Task: estimate the r2SCAN+rVV10 result for the reaction Sn-O + H2 → Sn-H + H-O of one molecule with one Sn-O bond in SnO2 glass (attack on Sn bonded to 6 O, cleaving one typical 2.03 Å bond to O that links 3 Sn, at 107° and 127° to that bond) (remark: not checked against measurements; a learned potential made the glass; the search is unsure in glasses with a metal).
Answer: energy of the molecule beside the bond before it reacts (relative to the free gas and the empty glass) 0.36 eV

Q: What does rev-vdW-DF2 give for the elementary step MoCl5* → MoCl4* + Cl* on CH3-covered Mo(321) with 7.2 preadsorbed CH3 per nm² (supercell area of 1.11 nm²) (remark: the layer rearranges into a higher form than its reference, and a lower one may exist; the search may have missed a lower arrangement of the layer)?
A: The Mo-Cl distance in the transition state (breaking bond) is 3.00 Å, the magnitude of the transition state's imaginary frequency (rigid slab) is 65 cm-1, the net Bader charge on the adsorbate in the transition state is -1.86 e and the zero-point correction to the forward barrier is -0.01 eV.

Q: What does RPBE//r2SCAN+rVV10 give for the etch step COF2(g) → COF (on 2 Si) + F (on 1 Si) (COF2 breaking its C-F bond) on clean Si(100) p(2×2) with asymmetric dimers (1.18 nm² supercell) (remark: not checked against measurements; the path starts from an adduct; the saddle covers only a later part of the step)?
A: The activation barrier (from the adsorbed state) is 0.42 eV and the transition-state energy (relative to the separated reactants) is -0.35 eV.

Q: What does r2SCAN+rVV10 give for the reaction Ta(NtBu)(NEt2)3 → Ta(NtBu)(NEt2)2* + NEt2* (dissociative adsorption) on bare TiN(100) (1.16 nm² cell) (remark: crowded by its periodic images)?
A: The Ta-N distance at the transition state (a bond that the reaction breaks) is 3.64 Å and the lower bound on the transition state's imaginary frequency is 109 cm-1.

Task: estimate the HSE06 result for Sb on Si's site in Si2N2O (Cmc21) (net spin 1 μB at charge -2 and 0 μB at charge -3, in a metastable form at charge -3) (remark: one charge is never the lowest (negative U); the same atoms are lower as another defect; such values missed their lab check).
Answer: relaxation energy (charge -2, from the geometry of charge -3) 1.27 eV, Huang Rhys factor (charge -2, from the geometry of charge -3) 31, effective phonon energy (charge -2, along the -2/-3 configuration coordinate) 35 meV, relaxation energy (charge -3, from the geometry of charge -2) 1.34 eV, Huang Rhys factor (charge -3, from the geometry of charge -2) 35 and effective phonon energy (charge -3, along the -2/-3 configuration coordinate) 33 meV

Q: What does rev-vdW-DF2 give for CHCHC adsorbed on Ti5Si3(0001) exposing both Si and Ti atoms (remark: this method missed its lab check; the program warned about an electronic state)?
A: The formation energy (against CH4(g) and H2(g)) is 2.03 eV.

Task: estimate the HSE06-D3(BJ)//r2SCAN+rVV10 with a CCSD(T) cluster correction result for the etch step (*O)3Si(OH) + HF(g) → (*O)2SiF(OH) + *OH (HF breaking the Si-O back bond) on α-quartz SiO2(10-10) with 7.6 × 10¹⁴ vicinal silanols cm⁻² (cell area 1.31 nm²) (remark: r2SCAN+rVV10 missed its lab check on barriers).
Answer: activation barrier (from the adsorbed state) 2.18 eV and transition-state energy (relative to the separated reactants) 1.55 eV

Q: What does ωB97M-V/SMD//B3LYP-D4 give for the aqueous oxidation of the Si-Ge bond of SiF3-Ge(SiH3)3 (a cluster model of SiGe) by H2O2 (3 further explicit waters, etchant at 1 mol/L, multistep oxidation) (remark: this method missed its lab check; ωB97M-V's barriers for Ge and SiGe are far above those from measured etch rates)?
A: The Gibbs energy barrier at 25 °C (largest rise from the reactants or any minimum reached first) is 56.6 kJ/mol, the log10 of the Eyring rate per bond in s⁻¹ (25 °C, 1 mol/L of etchant) is 2.9 and the log10 of the second-order Eyring rate constant per bond in L mol⁻¹ s⁻¹ (25 °C, dilute limit) is 2.9.

Q: What does RPBE//rev-vdW-DF2 give for Si3H8* → SiH3SiH2SiH2* + H* on NbSi2(10-12), Si-terminated, 3.9 N(CH3)2 nm⁻² precoverage (supercell area of 1.53 nm²) (remark: the surface itself rearranges; the layer rearranges into a higher form than its reference, and a lower one may exist; any barrier to entering the layer is left out)?
A: The energy of the transition state relative to the gas-phase reactant is 1.47 eV.

Q: What does r2SCAN give for an O atom (neighbours Ga at 1.89 Å (which has 5 O), Ga at 1.91 Å (4 O), In at 2.20 Å (5 O); 2.2 Å from the defect) at an O vacancy holding one H (charge +1; as H on metal; the missing O was bonded to 3 Ga; nearest metals Ga at 1.9 Å, Ga at 2.1 Å, Ga at 2.4 Å, Ga at 3.4 Å and Ga at 3.6 Å) in indium gallium oxide (amorphous, 1 In per 5 Ga) (remark: such values missed their lab check; a learned potential made the glass; includes a lasting rearrangement of the glass)?
A: The quadrupole coupling C_Q of ¹⁷O is 5.69 MHz and the field-gradient asymmetry η is 0.49.

Q: What does r2SCAN+rVV10 give for an F atom (in F5W; bonded to W; F-W 1.88 Å) of the adsorbed product of the step S-H* + WF6 → S-WF5* + HF on zb-ZnS(110) with one H2S per outermost Zn, 1/3 dissociated into SH + H (coverage = 0.82/nm2) (remark: the surface is metastable, as it has a lower form; the product may have lower forms)?
A: The height above the adsorbate-free surface's top heavy atom is 3.2 Å.

Q: What does RPBE//rev-vdW-DF2 give for RuH2(a) → RuH(a) + H(a) on RuAl(110)-Al/Ru?
A: The activation barrier from the adsorbed reactant is 0.15 eV.

Q: What does PBEsol give for interstitial O at the (114)[1-10] symmetric tilt grain boundary in C11b MoSi2 (one solute atom per 0.81 nm²) (remark: not checked against measurements; the fracture surfaces are metastable)?
A: The Rice-Wang change in the work of separation per solute atom (negative if embrittling) (solute at its most stable site on either fracture surface) is -2.14 eV.

Q: What does harmonic transition-state theory on rev-vdW-DF2 give for the surface reaction CH3CH2OH* → CH2CH2OH* + H* over Ir(111) at a Me-amd coverage of 2.5 per nm² (1.61 nm² cell, Me-amd: N,N'-dimethylacetamidinate) (remark: this method missed its lab check on clean surfaces' barriers; any barrier to entering the layer is left out)?
A: The log10 of the reaction probability per collision from the gas (300 °C, if the layer doesn't block it) is -5.8.

Q: What does r2SCAN give for Sn_Ga at the Ga core of the 90° Shockley partial dislocation in cubic GaAs (F-43m) (Burgers vector 1/6⟨112⟩, line along ⟨110⟩, glide plane (111), core structure: glide set, with the double-period reconstruction, one defect per 16.0 Å of line)?
A: The distance from Sn to its nearest atom (at the core, charge +1) is 2.61 Å, the Löwdin charge of Sn (at the core, charge +1) is 0.39 e, the distance of its best site from the core's centre (charge +1) is 2.9 Å and the excess Voronoi volume of its best site in the clean core (charge +1) is 2.7 %.

Task: estimate the binary-encounter-Bethe (BEB) theory on G0W0 levels//ωB97X-D3(BJ) result for gaseous RuH(CO)3 (name: tricarbonylhydridoruthenium) (remark: not checked against measurements).
Answer: electron-impact ionization rate coefficient (Maxwellian electrons, kT = 2 eV) 5.2e-16 m³/s, electron-impact ionization rate coefficient (Maxwellian electrons, kT = 3 eV) 3.6e-15 m³/s, electron-impact ionization rate coefficient (Maxwellian electrons, kT = 5 eV) 2.1e-14 m³/s and electron-impact ionization rate coefficient (Maxwellian electrons, kT = 10 eV) 1e-13 m³/s

Task: estimate the optB88-vdW on rev-vdW-DF2 geometries result for an ordered monolayer of the thiol C18H38S (R-SH → RS* + ½ H2, R = octadecyl) on uncoated TiC(100) substrate (remark: this kind of calculation missed its lab check).
Answer: packing density with the lowest energy per molecule (out of 3.57, 4.29 and 5.36) 3.57 molecules/nm²

Q: What does HSE06-D3(BJ)//r2SCAN+rVV10 give for the reaction O-H* + Si2Cl6 → O-Si(SiCl3)Cl2* + HCl (first ligand exchange; SiCl3 = trichlorosilyl) on amorphous InGaZnO4 with 6.9 OH per nm² (1.16 nm² cell) (remark: r2SCAN+rVV10 missed its lab check on barriers; a barrierless path may exist; a higher saddle may lie on the way; a lower path may exist; one patch of a glass that a learned potential made)?
A: The transition-state energy (relative to the separated reactants) is -0.69 eV and the reverse barrier (from the adsorbed products) is 0.77 eV.

Q: What does HSE06 ΔSCF on r2SCAN geometries give for Y on the Ge site complexed with a H interstitial in alpha-quartz GeO2 (P3121) (charge 0, atom: O with 1 H at 0.99 Å, 1 Ge at 1.80 Å and 1 Y at 2.30 Å, 1.0 Å from the defect) (remark: such values missed their lab check)?
A: The core-level O 1s binding-energy shift (relative to the perfect crystal) is 1.47 eV.

Q: What does r2SCAN+rVV10//rev-vdW-DF2 give for the loss of the CH3CH(CH2)CH3 ligand from Al(CH3CH(CH2)CH3)F2* to form AlF2* and CH3CH(CH2)CH3* on the Al-terminated (100) surface of NiAl (remark: the same calculation in rev-vdW-DF2 missed its lab check)?
A: The activation barrier from the adsorbed reactant is 0.75 eV and the energy of the transition state relative to the gas-phase reactant is -2.25 eV.

Task: estimate the r2SCAN+rVV10 result for the reaction O-H* + O-Ti(OiPr)3* → (O)2Ti(OiPr)2* + iPrOH (later ligand exchange; following O-H* + Ti(OiPr)4 → O-Ti(OiPr)3* + iPrOH; the grafted Ti is bonded to two O and one OH of the surface) on hydroxylated monoclinic HfO2(001), with 7.6 bridging OH per nm² (1.06 nm² cell) (remark: this method missed its lab check on barriers).
Answer: activation barrier 0.70 eV and reverse barrier (from an intermediate) 0.56 eV

Q: What does RPBE//r2SCAN+rVV10 give for the etch step (*P)2(*PBr)GaBr → the surface without it + GaBr(g) (GaBr leaving; once the site has reacted with 1 Br2) on adsorbate-free GaP(110) (1.25 nm² supercell) (remark: not checked against measurements; a spin crossing wasn't calculated; it's only for a move to another site; the saddle may be that of another motion)?
A: The overall barrier (largest rise from any state to a later one, desorption included) is 2.46 eV.

Q: What does RPBE//rev-vdW-DF2 give for HCHO* → HCO* + H* on EtCp-precovered Ru(0001) (1.9 EtCp/nm²) (supercell area of 1.59 nm²) (remark: any barrier to entering the layer is left out)?
A: The energy of the transition state relative to the gas-phase reactant is -0.13 eV.

Q: What does DD-RSH-CAM give for Cu on the Y site in YAG (Y3Al5O12) (remark: this charge state isn't settled)?
A: The distance from the Cu atom to its nearest neighbour, O (charge +4) is 1.92 Å, the displacement of the Cu atom from the lattice site (charge +4) is 0.68 Å, the distance from the Cu atom to its nearest neighbour, O (charge +3) is 1.96 Å, the displacement of the Cu atom from the lattice site (charge +3) is 0.77 Å, the distance from the Cu atom to its nearest neighbour, O (charge +1) is 1.90 Å and the displacement of the Cu atom from the lattice site (charge +1) is 0.88 Å.

Task: estimate the r2SCAN result for an O atom (bonded to 4 Zn at 1.94 to 2.00 Å) (the 2nd highest in coupling of 3 such) in indium zinc oxide (amorphous, 1 In per 5 Zn) (defect-free quenched configuration #3) (remark: such values missed their lab check; a learned potential made the glass; the sign means little, as η is near 1).
Answer: quadrupole coupling C_Q of ¹⁷O 1.57 MHz and field-gradient asymmetry η 0.91

Q: What does HSE06 ΔSCF on r2SCAN+rVV10 geometries give for an O atom (bonded to H and C, and to Ga of the surface; donating an H bond to O) of intact adsorbed EtOH on β-Ga2O3 (010) surface without adsorbates (coverage = 0.73/nm2) (remark: not checked against measurements; the surface is metastable, as it has a lower form)?
A: The core-level O 1s binding-energy shift (relative to O bonded to H and C in gaseous EtOH) is 0.00 eV.

Q: What does DD-PBE0 on HSE06 geometries give for Sr on the Hf site complexed with an O vacancy in HfZrO4 (Pc) (polar orthorhombic phase, Hf and Zr in alternate (001) planes, charge +1, spin 1/2, on the O site with 2 Hf and 1 Zr at a mean 2.11 Å, about C1 symmetry, nucleus: O with 2 Hf at 2.11 to 2.18 Å, 1 O at 2.20 Å and 1 Zr at 2.21 Å, 2.2 Å from the atom with the most spin) (remark: this charge is never the stable one)?
A: The isotropic ¹⁷O hyperfine coupling a is -58.3 MHz, the axial ¹⁷O hyperfine coupling b (A∥ = a + 2b) is -76.5 MHz, the quadrupole coupling eQVzz/h of ¹⁷O is -7.30 MHz and the net spin on the atom (in its Voronoi cell) is 0.478 electrons.

Q: What does r2SCAN molecular dynamics give for the recoil ejection of Ge from the surface of bare Ge(111), with adatoms and rest atoms (2×2) (Ge PKA (outermost, 4 Ge–Ge bonds to the surface), E_PKA = 5.939 eV at 0° to the outward normal, 1.66 nm² cell, 0 K, 1 trajectory)?
A: The rise of the Ge (at 14.58 fs) is 0.56 Å, the rise of the Ge (at 27.55 fs) is 1.01 Å, the rise of the Ge (at 46.01 fs) is 1.54 Å, the rise of the Ge (at 69.19 fs) is 2.07 Å, the rise of the Ge (at 93.47 fs) is 2.51 Å and the rise of the Ge (at 128.84 fs) is 3.01 Å.

Task: estimate the G0W0@ωB97X-D3(BJ)//ωB97X-D3(BJ) result for gaseous tBuNH2 (name: tert-butylamine).
Answer: binding energy of occupied level 7 (counted from the highest, with levels of like energy grouped) 14.0 eV, binding energy of occupied level 8 (counted from the highest, with levels of like energy grouped) 14.7 eV, binding energy of occupied level 9 (counted from the highest, with levels of like energy grouped) 15.3 eV, binding energy of occupied level 10 (counted from the highest, with levels of like energy grouped) 15.9 eV, binding energy of occupied level 11 (counted from the highest, with levels of like energy grouped) 16.7 eV and binding energy of occupied level 12 (counted from the highest, with levels of like energy grouped) 18.5 eV

Task: estimate the r2SCAN+rVV10 result for a C atom (bonded to O and Ni, and to Si of the surface) of intact adsorbed Ni(CO)4 on bare NiSi(010), in the setting Pnma, whose b is the shortest axis (coverage 0.89 per nm²) (remark: the thin slab distorts; the surface is metastable, as it has a lower form; partly dissociated, with a bond stretched by over 18%; at best metastable, as a reacted form is lower).
Answer: bond length C-O 1.17 Å, bond length C-Ni 1.87 Å, bond length C-Si (to the surface) 1.98 Å and height above the adsorbate-free surface's top heavy atom 1.8 Å

Q: What does ωB97M-V//ωB97X-D3(BJ) give for the ligand-exchange pathway from WH2(O)Cl2 + AlH3 to WH3(O)Cl + AlH2Cl in the gas phase (remark: not checked against measurements)?
A: The reaction enthalpy at 298 K is -65.6 kJ/mol, the Gibbs energy of reaction at 100 °C and 1 bar is -71.6 kJ/mol, the Gibbs energy of reaction at 200 °C and 1 bar is -73.2 kJ/mol, the Gibbs energy of reaction at 300 °C and 1 bar is -74.8 kJ/mol and the Gibbs energy of reaction at 400 °C and 1 bar is -76.4 kJ/mol.

Task: estimate the DD-PBE0 on HSE06 geometries result for Ni on Zr's site in monoclinic ZrO2 (P21/c) (charge +1, spin 1/2, about C1 symmetry) (remark: a lower, rearranged state exists).
Answer: net spin on all the Ni atoms -0.03 electrons, net spin on all the O atoms 1.05 electrons and net spin on all the Zr atoms -0.02 electrons